Calculated properties

Au4Ti (space group I4/m), +0.8% biaxial strain in the (110) plane; GGA-PBEsol; lowest zone-centre optic mode frequency (negative when imaginary) 71.45 cm⁻¹
TaHfScO6 (space group P42nm), +4.5% uniaxial strain along [100]; GGA-PBEsol; lowest zone-centre optic mode frequency (negative when imaginary) 58.70 cm⁻¹; mean clamped-ion dielectric constant 5.139; polarization-averaged long-wavelength refractive index 2.267
MgYIr2Ga2 (space group P-3m1), -2% biaxial strain in the (0001) plane; MACE-MPA-0 (machine-learned potential); lowest zone-centre optic mode frequency (negative when imaginary) 31.12 cm⁻¹
TiHfSi (space group I4/mmm); PET-OMat-S (machine-learned potential); lowest zone-centre optic mode frequency (negative when imaginary) 101.7 cm⁻¹
hexagonal close-packed aluminum, +1.2% shear strain between [1-100] and [0001]; HSE; lowest zone-centre optic mode frequency (negative when imaginary) 142.0 cm⁻¹
AlGa3P2Sb2 (space group R3m); GGA-PBEsol; lowest zone-centre optic mode frequency (negative when imaginary) 38.81 cm⁻¹
Bi4Zr4ZnMg3 (space group I4mm); GGA-PBEsol; lowest zone-centre optic mode frequency (negative when imaginary) 63.71 cm⁻¹
SnLa4Ge3 (space group Cm); PET-OMat-S (machine-learned potential); lowest zone-centre optic mode frequency (negative when imaginary) 57.51 cm⁻¹
Al2CdSeTe3 (space group P1); r²SCAN; lowest zone-centre optic mode frequency (negative when imaginary) 53.60 cm⁻¹
In3Rh2 (space group P-3m1), -0.8% uniaxial strain along [0001]; HISS; lowest zone-centre optic mode frequency (negative when imaginary) 108.8 cm⁻¹
V3Zn (space group Cmmm); HSE; lowest zone-centre optic mode frequency (negative when imaginary) 92.37 cm⁻¹
Al4NAs2P (space group I-4); HSE; lowest zone-centre optic mode frequency (negative when imaginary) 129.8 cm⁻¹
GaIn2Ca3 (space group Cmmm); PET-MAD-S 1.6 (machine-learned potential); lowest zone-centre optic mode frequency (negative when imaginary) 24.04 cm⁻¹
chalcopyrite SnCdSb2, -1.2% biaxial strain in the (100) plane; GGA-PBEsol; lowest zone-centre optic mode frequency (negative when imaginary) 28.65 cm⁻¹
L12 Ir3Ti; LDA; lowest zone-centre optic mode frequency (negative when imaginary) 134.9 cm⁻¹
CaAuZn3 (space group I4mm); PET-OMat-S (machine-learned potential); lowest zone-centre optic mode frequency (negative when imaginary) 62.40 cm⁻¹
SrBa3 (space group P-6m2); HSE; lowest zone-centre optic mode frequency (negative when imaginary) 18.30 cm⁻¹
GaAuNb4C2 (space group P-6m2); PET-MAD-S 1.6 (machine-learned potential); lowest zone-centre optic mode frequency (negative when imaginary) 65.52 cm⁻¹
Ag3Zr2 (space group I4/mmm); GAM; lowest zone-centre optic mode frequency (negative when imaginary) 97.51 cm⁻¹
Ag2CdSiSeTe3 (space group Cm); HISS; lowest zone-centre optic mode frequency (negative when imaginary) 34.94 cm⁻¹
HgYO6I (space group P312); GGA-PBEsol; lowest zone-centre optic mode frequency (negative when imaginary) -26.65 cm⁻¹; mean clamped-ion dielectric constant 4.534; polarization-averaged long-wavelength refractive index 2.129; Δn (ne − no) -0.151
ZnAg2SiO4 (space group I-42m); r²SCAN; lowest zone-centre optic mode frequency (negative when imaginary) 23.63 cm⁻¹
In3TlH4S4 (space group P1); rVV10; lowest zone-centre optic mode frequency (negative when imaginary) 34.44 cm⁻¹
CdCu2Cl4 (space group P-42m), on the lattice of Cu2ZnCl4; GGA-PBEsol; lowest zone-centre optic mode frequency (negative when imaginary) 32.60 cm⁻¹